Simulation summary

Formula & Space group & System & Functional & Remark & Surface energy γ [J m-2] \\
\hline
CoNi2Te2 & Ibam & (010) surface, 20.7 Å film & GGA-PBEsol & - & 0.5 \\
NaPSe3 & C2/m & (010) surface, 11.5 Å film & SevenNet-0 (machine-learned potential) & - & 0.1 \\
RuSn4 & Ccce & (110) surface, 5.5 Å film & PET-OMAD-S (machine-learned potential) & - & 0.6 \\
Sc2C & P-3m1 & (11-20) surface, 9.9 Å film & MACE-MPA-0 (machine-learned potential) & - & 1.5 \\
monoclinic Ga₂Al₂PSb₃ & Cm, No. 8 & (010) facet, 4.2 Å film & PET-MAD-S 1.6 (machine-learned potential) & - & 0.5 \\
tetragonal Cu₄As & I4/m, No. 87 & (110) facet, 12.3 Å film & GGA-PBEsol & - & 1.6 \\
AgAl6 & R-3m & (11-20) surface, 7.2 Å film & r²SCAN & - & 1.0 \\
tetragonal HfZrMoZn & P4mm, No. 99 & (110) facet, 11.9 Å film & MACE-MPA-0 (machine-learned potential) & - & 1.8 \\
MgHf2In3 & P4/mmm & (110) surface, 4.4 Å film & LDA & doubtful: it includes the strain energy of another functional's geometry & 1.3 \\
tetragonal RhPt₂Ni₂Al₅ & P4/mmm, No. 123 & (110) facet, 4.2 Å film & SOGGA & doubtful: it includes the strain energy of another functional's geometry & 1.9 \\
trigonal NiCu₅ & P-3m1, No. 164 & (11-20) facet, 5.0 Å film & WC & doubtful: it includes the strain energy of another functional's geometry & 2.4 \\
rhombohedral cadmium monosulfide & R3m, No. 160 & (11-20) facet, 10.3 Å film & Stillinger-Weber (force field) & - & 0.9 \\